DFT results

Within r2SCAN meta-GGA, tetragonal Mn2Mo (#139) (remark: doubtful) is found to have a calculated density of 7.870 g/cm3, an avg. NN distance rNN of 2.634 Å, a cell length a of 3.181 Å, a unit cell dimension c of 8.586 Å and an average of the 14 shortest interatomic distances from the Mn site of 2.846 Å.
Within r2SCAN meta-GGA, Cu2Ga2Te3Se (C2) is found to have a calculated density of 5.838 g/cm3, an avg. NN distance rNN of 2.490 Å, a cell length a of 13.15 Å, a lattice parameter b of 5.935 Å, a unit cell dimension c of 5.926 Å and an angle β between the conventional lattice vectors a and c of 116.4 deg.
Au2AgCu2Sn (P-4m2) was studied in r2SCAN meta-GGA, where its calculated density equals 10.81 g/cm3, its avg. NN distance rNN equals 2.711 Å, its cell length a equals 3.903 Å, its unit cell dimension c equals 7.538 Å and its average of the 10 shortest interatomic distances from the Cu site equals 2.943 Å.
trigonal SrMgAu2Sn2 (#164) was studied in r2SCAN meta-GGA, where its calculated density equals 8.537 g/cm3, its avg. NN distance rNN equals 2.891 Å, its cell length a equals 4.679 Å, its unit cell dimension c equals 7.625 Å and its average of the 7 shortest interatomic distances from the Sn site equals 2.973 Å.
tetragonal MgRuNi2C (#123) was studied in r2SCAN meta-GGA, where its calculated density equals 7.341 g/cm3, its avg. NN distance rNN equals 2.078 Å, its cell length a equals 3.807 Å, its unit cell dimension c equals 3.976 Å and its average of the 2 shortest interatomic distances from the Ru site equals 1.988 Å.
PbSi5C6 (Pmm2) was studied in r2SCAN meta-GGA, where its calculated density equals 5.099 g/cm3, its avg. NN distance rNN equals 1.911 Å, its cell length a equals 3.169 Å, its lattice parameter b equals 9.586 Å, its unit cell dimension c equals 4.499 Å and its average of the 4 shortest interatomic distances from the Pb site equals 2.206 Å.
Within r2SCAN meta-GGA, tetragonal Zr3Mn2Pd (#123) is found to have a calculated density of 8.036 g/cm3, an avg. NN distance rNN of 2.751 Å, a cell length a of 3.230 Å, a unit cell dimension c of 9.706 Å and an average distance from the Zr site to its first coordination shell of 2.958 Å.
Within r²SCAN+rVV10, monoclinic Sn2Ge2STe3 (#6) is found to have a calculated density of 5.771 g/cm3, an avg. NN distance rNN of 2.728 Å, a cell length a of 4.721 Å, a lattice parameter b of 4.142 Å, a unit cell dimension c of 11.74 Å and an angle β between the conventional lattice vectors a and c of 91.11 deg.
orthorhombic TaWNiCu (#47) was studied in r2SCAN meta-GGA, where its calculated density equals 14.59 g/cm3, its avg. NN distance rNN equals 2.679 Å, its cell length a equals 3.781 Å, its lattice parameter b equals 3.797 Å, its unit cell dimension c equals 3.860 Å and its average of the 12 shortest interatomic distances from the W site equals 2.696 Å.
YCuAl (C2/m) was studied in r2SCAN meta-GGA, where its calculated density equals 5.149 g/cm3, its avg. NN distance rNN equals 2.666 Å, its cell length a equals 10.04 Å, its lattice parameter b equals 4.298 Å, its unit cell dimension c equals 7.059 Å and its angle β between the conventional lattice vectors a and c equals 130.6 deg.
tetragonal KHBr2 (#140) was studied in DFT (PBEsol), where its calculated density equals 3.087 g/cm3, its avg. NN distance rNN equals 2.127 Å, its cell length a equals 7.256 Å, its unit cell dimension c equals 8.168 Å and its average distance from the Br site to its first coordination shell equals 1.706 Å.
monoclinic TaTiHf2Nb2Si4 (#10) was studied in r2SCAN meta-GGA, where its calculated density equals 9.001 g/cm3, its avg. NN distance rNN equals 2.548 Å, its cell length a equals 6.745 Å, its lattice parameter b equals 3.576 Å, its unit cell dimension c equals 6.761 Å and its angle β between the conventional lattice vectors a and c equals 90.62 deg.
Within r2SCAN meta-GGA, trigonal AlIn5P6 (#162) is found to have a calculated density of 5.373 g/cm3, an avg. NN distance rNN of 2.675 Å, a cell length a of 6.595 Å, a unit cell dimension c of 6.457 Å, an Al–neighbour distance averaged over the 6 closest atoms of 2.621 Å and an In–neighbour distance averaged over the 6 closest atoms of 2.750 Å.
Within HSE06 hybrid DFT, SrTe2 (C2/c) is found to have a calculated density of 5.158 g/cm3, an avg. NN distance rNN of 3.020 Å, a cell length a of 10.64 Å, a lattice parameter b of 5.084 Å, a unit cell dimension c of 9.445 Å and an angle β between the conventional lattice vectors a and c of 120.2 deg.
Y2RuP (Amm2) was studied in DFT (PBEsol), where its calculated density equals 6.360 g/cm3, its avg. NN distance rNN equals 2.666 Å, its cell length a equals 3.931 Å, its lattice parameter b equals 3.962 Å, its unit cell dimension c equals 10.39 Å and its average of the 7 shortest interatomic distances from the Y site equals 2.918 Å.
Within r2SCAN meta-GGA, SrLa2F8 (C2/m) is found to have a calculated density of 5.156 g/cm3, an avg. NN distance rNN of 2.419 Å, a cell length a of 7.250 Å, a lattice parameter b of 10.80 Å, a unit cell dimension c of 4.390 Å and an angle β between the conventional lattice vectors a and c of 104.1 deg.